Q: What does r²SCAN give for Hg<sub>4</sub>Mg<sub>2</sub>SeTe<sub>5</sub> in #8?
A: The m<sub>h</sub>* (harmonic average over directions) is 0.105 m_0.